DFT results

- Li3Ni3IO8 (R-3m): r2SCAN+U average atomic basin volume of lithium from Bader analysis 3.1 Å^3, average atomic basin volume of nickel from Bader analysis 9.2 Å^3, average atomic basin volume of iodine from Bader analysis 8.2 Å^3, average atomic basin volume of oxygen from Bader analysis 13.3 Å^3
- rhombohedral BaMgCu2 (#166): r2SCAN average atomic basin volume of barium from Bader analysis 32.2 Å^3, average atomic basin volume of magnesium from Bader analysis 9.9 Å^3, average atomic basin volume of copper from Bader analysis 28.6 Å^3
- tetragonal Y2Cu4GaGe3 (#115): r2SCAN average atomic basin volume of yttrium from Bader analysis 15.6 Å^3, average atomic basin volume of copper from Bader analysis 14.9 Å^3, average atomic basin volume of gallium from Bader analysis 16.5 Å^3, average atomic basin volume of germanium from Bader analysis 19.6 Å^3
- monoclinic Ba2AgAu (#11): r2SCAN average atomic basin volume of barium from Bader analysis 31.9 Å^3, average atomic basin volume of silver from Bader analysis 37.3 Å^3, average atomic basin volume of gold from Bader analysis 38.0 Å^3
- triclinic C18F16 (#2): r2SCAN+rVV10 average atomic basin volume of carbon from Bader analysis 8.5 Å^3, average atomic basin volume of fluorine from Bader analysis 15.0 Å^3
- hexagonal In3PO4 (#173): r2SCAN average atomic basin volume of indium from Bader analysis 28.2 Å^3, average atomic basin volume of phosphorus from Bader analysis 2.8 Å^3, average atomic basin volume of oxygen from Bader analysis 14.4 Å^3
- monoclinic Na3Mg2P5O16 (#13): r2SCAN average atomic basin volume of sodium from Bader analysis 9.0 Å^3, average atomic basin volume of magnesium from Bader analysis 4.7 Å^3, average atomic basin volume of phosphorus from Bader analysis 2.8 Å^3, average atomic basin volume of oxygen from Bader analysis 16.4 Å^3
- tetragonal La2Pd4PtSn3 (#115): r2SCAN average atomic basin volume of lanthanum from Bader analysis 22.7 Å^3, average atomic basin volume of palladium from Bader analysis 21.5 Å^3, average atomic basin volume of platinum from Bader analysis 23.3 Å^3, average atomic basin volume of tin from Bader analysis 21.6 Å^3
- Pb2CoPaS5 (Cmc21): r2SCAN average atomic basin volume of lead from Bader analysis 24.5 Å^3, average atomic basin volume of cobalt from Bader analysis 13.3 Å^3, average atomic basin volume of protactinium from Bader analysis 18.6 Å^3, average atomic basin volume of sulfur from Bader analysis 26.7 Å^3
- tetragonal CeCmV2O8 (#119): r2SCAN+U average atomic basin volume of cerium from Bader analysis 16.9 Å^3, mean Bader volume per curium atom 16.6 Å^3, average atomic basin volume of vanadium from Bader analysis 7.5 Å^3, average atomic basin volume of oxygen from Bader analysis 15.7 Å^3
- MnNi5As (P4/mmm): r2SCAN average atomic basin volume of manganese from Bader analysis 10.3 Å^3, average atomic basin volume of nickel from Bader analysis 11.8 Å^3, average atomic basin volume of arsenic from Bader analysis 14.9 Å^3
- CaY3Rh4 (P4/mmm): r2SCAN average atomic basin volume of calcium from Bader analysis 12.3 Å^3, average atomic basin volume of yttrium from Bader analysis 14.6 Å^3, average atomic basin volume of rhodium from Bader analysis 25.6 Å^3
- triclinic CuMoC2O4NH5 (#2): r2SCAN average atomic basin volume of nitrogen from Bader analysis 9.8 Å^3, average atomic basin volume of hydrogen from Bader analysis 5.6 Å^3, average atomic basin volume of copper from Bader analysis 10.7 Å^3, average atomic basin volume of molybdenum from Bader analysis 10.9 Å^3, average atomic basin volume of carbon from Bader analysis 7.9 Å^3, average atomic basin volume of oxygen from Bader analysis 17.1 Å^3
- orthorhombic CaZnSi2 (#63): r2SCAN average atomic basin volume of calcium from Bader analysis 14.0 Å^3, average atomic basin volume of zinc from Bader analysis 16.2 Å^3, average atomic basin volume of silicon from Bader analysis 22.9 Å^3
- monoclinic Ag3PS3 (#14): r2SCAN average atomic basin volume of silver from Bader analysis 19.6 Å^3, average atomic basin volume of phosphorus from Bader analysis 18.9 Å^3, average atomic basin volume of sulfur from Bader analysis 23.3 Å^3
- ScPdAuZn (F-43m): r2SCAN average atomic basin volume of scandium from Bader analysis 10.1 Å^3, average atomic basin volume of palladium from Bader analysis 20.0 Å^3, average atomic basin volume of gold from Bader analysis 22.9 Å^3, average atomic basin volume of zinc from Bader analysis 13.2 Å^3